Calculated properties

r2SCAN-D4/SMD//B3LYP-D4 gives water-induced In–P bond scission in aqueous In(OH)2(H2O)-PH2 (a molecular model of InP) (hydrolysis in pure H₂O, 6 explicit waters in addition to the reactants) (remark: this method missed its lab check; the change with temperature is unreliable; the metal has fewer neighbors than in many solids, so may react far more easily than its film; the metal may hold too few waters; ωB97M-V's barriers on metals are below measured ones) a log10 of the pseudo-first-order Eyring rate constant per bond in s⁻¹ at 80 °C in pure water of 0.5 and a log10 of the pseudo-first-order Eyring rate constant per bond in s⁻¹ at 160 °C in pure water of 2.9. HISS gives a single Si vacancy in the near-interface region of Si2N2O on (001)-oriented Si (2.3 Å into the Si from interface 1, Si coordination 4) (remark: one site in one model; one charge is only metastable; a nearby site is lower; a lower state of another sort isn't counted; includes a wider rearrangement of the stack; not converged with the cell's size; the same calculation in HSE06 missed its lab check) an E_t − E_v (0/-2), Si of 1.66 eV. RPBE//r2SCAN+rVV10 gives the reaction HI(g) → I(surface) + 1/2 H2(g) on rearranged bare-surface C54-TiSi2(001) with 5.1 I atoms per nm² adsorbed (surface area of 1.57 nm² per cell) (remark: not checked against measurements; a rebuilt layer, which a real surface needn't reach) a cumulative average reaction energy up to this coverage, starting from zero of -1.47 eV. HSE06 on r2SCAN geometries gives an extra Ag atom in amorphous GeSe (charge +1, mean over cells) (remark: not checked against measurements; a learned potential made the glass) a barrier to diffuse 10 Å from its lowest-energy site of 0.61 eV. binary-encounter-Bethe (BEB) theory on Hartree-Fock orbitals with an ωB97M-V threshold predicts that gaseous Rh(NH2)(OAc)2 (name: bis(acetato)(amido)rhodium) (remark: not checked against measurements; its ionization threshold is unsure) has a total electron-impact ionization cross section Q_ion(10 eV) of 0.157 Å² and a total electron-impact ionization cross section Q_ion(12 eV) of 0.449 Å². PBEsol predicts that a single Nb adatom on monolayer MoSe2 (remark: the same calculation in r2SCAN+rVV10 missed its lab check on barriers; a closer site of lower spin may have been missed) has an E_d (hopping, easiest direction) of 0.757 eV. HSE06//r2SCAN+rVV10 predicts that the removal of one surface atom as ZrCl4(g) on bare ZrO2(001) (monoclinic, rearranged, 11.2 HCl adsorbed per nm²) (surface area of 1.07 nm² per cell) (remark: not checked against measurements; a rebuilt layer, which a real surface needn't reach; an upper bound) has an E_removal (easiest site found, any ligands from the surface) of 0.51 eV. G0W0@ωB97X-D3(BJ)//ωB97X-D3(BJ) predicts that gaseous GaCl(NEtMe) (name: chloro(ethylmethylamido)gallium) (remark: not checked against measurements) has a vertical ionization energy from occupied level 13 (counted from the HOMO, degenerate levels as one) of 15.8 eV, a vertical ionization energy from occupied level 14 (counted from the HOMO, degenerate levels as one) of 16.2 eV, a vertical ionization energy from occupied level 15 (counted from the HOMO, degenerate levels as one) of 19.8 eV, a vertical ionization energy from occupied level 16 (counted from the HOMO, degenerate levels as one) of 21.6 eV, a vertical ionization energy from occupied level 17 (counted from the HOMO, degenerate levels as one) of 24.2 eV and a vertical ionization energy from occupied level 18 (counted from the HOMO, degenerate levels as one) of 24.2 eV. r2SCAN+rVV10 predicts that a shorted capacitor of tetragonal (P4mm) BaTiO3 (001) between VN(001) electrodes (16 cation planes thick, ending in TiO2 below and BaO above, rock-salt VN strained to fit the film, abrupt single-domain model, polarized away from the top interface, planes counted from the interface that the polarization points away from) (remark: not checked against measurements) has a mean cation Bader charge q_Bader in cation plane 7 of 1.56 e, a mean cation Bader charge q_Bader in cation plane 8 of 2.28 e, a mean cation Bader charge q_Bader in cation plane 9 of 1.56 e, a mean cation Bader charge q_Bader in cation plane 10 of 2.28 e, a mean cation Bader charge q_Bader in cation plane 11 of 1.56 e and a mean cation Bader charge q_Bader in cation plane 12 of 2.28 e. r2SCAN+rVV10//rev-vdW-DF2 predicts that the reaction Ru(EtCp)2* → Ru(cyclo[C(CHCH3)CHCHCHCH])(EtCp)* + H* on Al-terminated RuAl(100) precovered with 6.2 CH3 per nm² (in-plane cell area 1.61 nm²) (remark: the same calculation in rev-vdW-DF2 missed its lab check on clean surfaces' barriers; it binds differently on the clean surface) has a change in apparent activation energy relative to the clean surface, both measured from the gas phase of 0.47 eV. PBEsol ΔSCF on HSE06 geometries gives a Si atom (bonded to 3 Si at 2.32 to 2.36 Å; 2.1 Å from the defect's centre; 4.6 Å into the Si from the interface) at a Si vacancy (charge -2; 3.4 Å into the Si from the interface) in a stack of SiO2 on Si(001) (model 3) (remark: atoms' shifts narrowly missed their lab check; one small model of the interface; the frozen core made Si's shifts 12% too large in test molecules) a final-state component of the Si 2p CLS vs. the same atom in the defect-free cell of -0.20 eV. r2SCAN gives a Ga atom (with a share of the trapped electrons; neighbours O at 1.85, 1.86 and 1.90 Å; nearest metal Ga at 2.39 Å; 3.2 Å from the defect) at interstitial H (charge -1; as a hydroxyl; nearest metals Ga at 2.5 Å, Ga at 2.5 Å, Ga at 2.5 Å, Zn at 2.6 Å and Ga at 3.2 Å) in amorphous Ga-Zn oxide (Ga:Zn = 5:1) (remark: a learned potential made the glass; metals trap two of the electrons) an increase in s-electron count within the atomic sphere relative to the same atom without the defect of 0.08. rev-vdW-DF2 with HSE06 band edges predicts that strontium on the zinc site in ordered Mg0.25Zn0.75Se in P-43m (atomically ordered alloy, each species in equilibrium with its pure elemental phase) (remark: not converged with the cell's size; not checked against measurements) has a ΔH_f (E_F = E_VBM + E_g/2) of -1.25 eV and a stable charge state q at midgap E_F of 0.00 e. r2SCAN+rVV10 gives a 5-atom Zn cluster on Ru(0001), with a quarter layer of O in hcp hollows (2×2) (lowest form found, unreacted with the surface) (remark: this method missed its lab check; a larger cell may hold a lower, longer shape; rests on an intact structure that is metastable against reacting with the surface; the slab's magnetism may be an artefact) an energy released per atom when isolated adatoms aggregate into the cluster (positive if exothermic) of 0.25 eV, an E_detach (one atom to an isolated adatom) of 0.36 eV, an excess energy per atom relative to the bulk metal of -0.05 eV, an average energy per atom needed to remove all atoms of the cluster from the surface to vacuum as free atoms of 1.74 eV and a fragmentation energy, N → 3 + 2 atoms, both fragments adsorbed of 0.43 eV. HSE06+D3(BJ)//r2SCAN+rVV10 gives a 4-atom Nb cluster on α-cristobalite SiO2(101) at 4.9 F nm⁻² (most stable configuration found, no reaction with the surface) (remark: the same calculation in r2SCAN+rVV10 missed its lab check; rests on an intact structure that is metastable against reacting with the surface) an energy released per atom when isolated adatoms aggregate into the cluster (positive if exothermic) of 2.95 eV, an average energy per atom needed to remove all atoms of the cluster from the surface to vacuum as free atoms of 3.40 eV and a fragmentation energy, N → 2 + 2 atoms, both fragments adsorbed of 4.21 eV. HISS gives an O vacancy with added NH near the interface of Al2SiO5 on GaN(0001) (0.8 Å into amorphous Al2SiO5 from interface 1 (Ga face, (0001), of GaN)) (remark: one site in one model; shallow levels aren't counted) a thermodynamically stable charge state for E_F at the GaN valence band maximum of 2 e and a q (E_F at GaN CBM) of 0.00 e. r2SCAN predicts that the 17 O atoms (those within 4 Å of the defect) at an O vacancy with one H 2.7 Å away (charge -1; as H on metal; the missing O was bonded to 1 In and 2 Ga; the metals nearest to the vacant site are Ga at 0.8 Å, In at 2.3 Å, Ga at 2.8 Å, Ga at 3.2 Å and Ga at 3.5 Å) in a-In-Ga-O (cation ratio In:Ga = 1:2) (remark: not checked against measurements; a learned potential made the glass; metals trap two of the electrons, and in HSE06 such forms are almost never as stable as charge +1; without the cell's charged background, about 0.2 eV higher per unit of positive charge) has an average initial-state O 1s core-level binding energy shift relative to the same atoms in the defect-free structure of -0.06 eV. r2SCAN+rVV10 gives the reaction PH2C(CH3)3(g) → PHC(CH3)3* + H* (dissociative adsorption; PHC(CH3)3 goes to the In atom and H to the P atom) at two top atoms that face each other across a trough (bare In and bare P) on pristine (110) facet of InP (in-plane supercell area of 1.47 nm²) a newly formed P–In bond distance in the final state of 2.55 Å and a newly formed H–P bond distance in the final state of 1.42 Å. DD-r2SCAN gives a complex of aluminum on the hafnium site and tantalum on the hafnium site in polar orthorhombic hafnium(IV) oxide in Pca21 (lowest-energy structure taken separately for each charge) (remark: the supercell may bias an open shell's anisotropy; not checked against measurements) a sensitivity of the defect formation energy to biaxial tensile strain in the (001) plane, charge state +1, electron chemical potential at the VBM of 125 meV/% and a formation energy change per unit tensile strain under [100] uniaxial stress, q = +1, E_F at the valence band maximum of -8 meV/%. r2SCAN+rVV10 gives a single Cr adatom at an A step (with a square microfacet) of Au(111) a shortest distance to an Au atom at the bottom of the step of 2.67 Å, a Bader partial charge at the base of the step of 0.88 e and a Hirshfeld spin moment, absolute value, at the step's foot of 4.27 μB. HSE06+rVV10 on r2SCAN+rVV10 geometries gives 1H-WS2 monolayer, free-standing, with two side-by-side S vacancies in the upper S plane and one Sc atom (remark: not checked against measurements) an activation energy for passing through the sheet from above, starting from the landing site of 5.36 eV and an activation energy for passing through the sheet from below, starting from the landing site of 3.20 eV. HSE06 on r2SCAN geometries gives an O atom (neighbours Ga at 1.83 Å (which has 4 O), Ga at 1.84 Å (3 O), In at 2.15 Å (5 O); 2.96 Å from the defect) at an O vacancy holding one H (charge 0; as H on metal; the missing O was bonded to 1 In and 2 Ga; nearest metals Ga at 1.7 Å, Ga at 1.9 Å, In at 2.4 Å, Ga at 3.4 Å and Zn at 3.5 Å) in amorphous In-Ga-Zn oxide (In:Ga:Zn = 1:4:1) (remark: not checked against measurements; a learned potential made the glass; it may ionize in a larger cell; this form is never the stable one in HSE06) an A_iso(¹⁷O) of -70.5 MHz, a principal ¹⁷O HFCC (smallest in magnitude) of -61.6 MHz, an oxygen-17 principal hyperfine parameter A of intermediate magnitude of -62.3 MHz and a ¹⁷O HFC tensor principal value of greatest magnitude of -87.6 MHz. r2SCAN gives a complex of a nitrogen-on-boron antisite defect and interstitial hydrogen in h-boron nitride (at the measured lattice, charge 0, Cs symmetry, atom: the defect's H, with 1 N as neighbours) a maximum eigenvalue of the atom's 3×3 on-site Hessian block (all other atoms frozen) of 45.2 eV/Å², an intermediate principal value of the onsite force-constant tensor Φ_ii (all other atoms clamped) of 5.38 eV/Å², a minimum principal value of the onsite force-constant tensor Φ_ii (all other atoms clamped) of 2.83 eV/Å² and a decrease in harmonic zero-point energy on replacing hydrogen with deuterium of 98 meV. r2SCAN+rVV10 predicts that the etch step (*Ge)(*Si)(*SiH)GeF + HF(g) → (*Ge)(*Si)GeF2 + *SiH2 (HF breaking the Ge-Si dimer bond) on (2×1)-reconstructed Si0.5Ge0.5(100) surface with each dimer atom terminated by one hydrogen atom (reacting Ge with initial Ge–F 1.77 Å, Ge–Si 2.40 and 2.46 Å and Ge–Ge 2.44 Å, 2.46 Å bond cleaved, 1.22 nm² supercell) (remark: its k-points omit Γ, so the gap may be too wide; one random arrangement of the alloy) has an energy of the highest occupied state of the initial slab, referenced to vacuum of -5.38 eV and a pre-reaction lowest unoccupied energy level of the slab with respect to vacuum of -3.73 eV. B2GP-PLYP-D3(BJ)//ωB97X-D3(BJ) gives the gas-phase dissociative electron attachment e⁻ + La(OH)(OiPr)2 → La(OH)(OiPr) + OiPr⁻ (remark: not checked against measurements) a thermochemical onset at 0 K of 2.96 eV. r2SCAN gives interstitial F diffusion along the Σ5 (310)[001] symmetric tilt boundary of CsCl-type NiAl (remark: not checked against measurements; a path might leave an antisite behind) an activation energy for migration along [1-30] of 1.58 eV, a minimum migration barrier over directions, relative to the bulk value of 0.43 eV and a migration barrier in the easiest direction minus the bulk's, plus the segregation energy of -1.84 eV. DD-r2SCAN predicts that Be on Si's site next to Mg on Si's site in 4H-SiC in P63mc (on the quasi-cubic site of Si and the quasi-cubic site of Si, net spin 0 μB at charge -2 and 1 μB at charge -3, in a metastable form at charge -3) (remark: the spin is unsure; the pair isn't bound at some charges; such values missed their lab check) has a vertical PL energy, conduction band electron captured by the defect at q = -2 of 1.38 eV, a vertical photoionisation energy for electron release from charge state -3 of 2.25 eV, a vertical emission energy for radiative capture of a hole by the defect in charge state -3 of 1.25 eV and an E_abs for hole photoemission to the valence band from q = -2 (vertical) of 2.12 eV. HSE06 gives cobalt on the aluminum site in wurtzite aluminium nitride (charge -2, spin 1, about C1 symmetry, nucleus: Al with 4 N at 1.81 to 1.94 Å, 3.01 Å from the atom with the most spin) (remark: the isotropic part lacks core polarization) an aluminum-27 A-tensor principal value closest to zero of 1.39 MHz, an aluminum-27 A-tensor principal value ranked second by magnitude of 1.51 MHz and a largest-magnitude principal component of A(²⁷Al) of 3.90 MHz. rev-vdW-DF2 predicts that CO2 on Si-terminated tetragonal MoSi2(112) with 9.7 CO nm⁻² preadsorbed (in-plane cell area 1.24 nm²) (remark: the surface itself rearranges; the layer rearranges into a higher form than its reference, and a lower one may exist; an adsorbed state may be short-lived; the layer has a lower arrangement that the search missed; may include a further rebuilding of the surface) has a Bader charge on the adsorbate (net) of -1.37 e, a work function change upon adsorption, ΔΦ of -0.16 eV and a highest adsorbate normal-mode frequency (harmonic approximation) of 1747 cm-1. harmonic transition-state theory on rev-vdW-DF2 predicts that the reaction H2O* + O* → 2 OH* on Ir(211) precovered with 9.1 O per nm² (in-plane cell area 1.09 nm²) (remark: this method missed its lab check on clean surfaces' barriers; the layer rearranges into a higher form than its reference, and a lower one may exist; the layer has a lower arrangement that the search missed; the search may have missed a lower arrangement of the layer) has a log₁₀(k_1/s⁻¹), forward step, per site with θ = 1 for each adsorbed reactant, T = 200 °C of 10.9, a log₁₀(k_1/s⁻¹), forward step, per site with θ = 1 for each adsorbed reactant, T = 300 °C of 11.2, a log₁₀(k_1/s⁻¹), forward step, per site with θ = 1 for each adsorbed reactant, T = 400 °C of 11.4 and a base-10 logarithm of the per-site reverse rate constant in s⁻¹ at 300 °C and unit coverages of 12.4. PBEsol gives N impurity at the bcc W Σ7 (321)[-111] symmetric tilt GB (solute coverage of one atom per 0.94 nm²) (remark: only its sign in r2SCAN was checked against measurements) a change in Griffith work of interfacial separation per solute atom (Rice-Wang, negative if embrittling), solute at the energetically preferred site on either fracture surface of -1.02 eV. r2SCAN+rVV10 predicts that a lone Cl ad-atom on Hf(0001) (remark: this method missed its lab check on barriers; the program warned about an electronic state; the slab's magnetism may be an artefact) has an E_d (hopping, easiest direction) of 0.295 eV.